r2SCAN predicts that a near-interface O vacancy with N incorporated in an amorphous Al2O3/bixbyite In2O3(001) stack (distance from interface 1 into the amorphous Al2O3: 1.2 Å) (remark: one site in one model; a lower structure may be missing; includes a wider rearrangement of the stack; not checked against measurements) has a BE w.r.t. free N atom (positive = bound, midgap E_F in bixbyite In2O3) of 1.81 eV.
HISS predicts that O vacancy with added N near the amorphous HfO2/amorphous InGa3Zn2O8 interface (distance from interface 1 into the amorphous InGa3Zn2O8: 2.5 Å) (remark: one site in one model; includes a wider rearrangement of the stack; a lower structure may be missing; its depth differs with its charge; not checked against measurements) has a dissociation energy for release of a free N atom, E_F = E_VBM of a-InGa3Zn2O8 of 9.78 eV.
HISS predicts that O vacancy with added N near the amorphous HfO2/amorphous InGaZn4O7 interface (distance from interface 1 into the amorphous HfO2: 1.0 Å) (remark: one site in one model; the defect moves or rebonds away from this site; a lower structure may be missing; includes a wider rearrangement of the stack; not checked against measurements) has a dissociation energy for release of a free N atom, E_F = E_VBM of a-InGaZn4O7 of 7.89 eV and a N binding energy with E_F at midgap of a-InGaZn4O7 (free-atom reference, positive = bound) of 2.80 eV.
HSE06 gives a normal near-interfacial Si-Si bond (N added) in SiO2-on-Si(001) model 2 (located in Si, interface 1 at a distance of 1.9 Å) (remark: one site in one model; its rebonding leaves an atom further out short of a bond; not checked against measurements) an E_b vs. free N atom (E_F = E_C of Si, positive if bound) of 5.76 eV.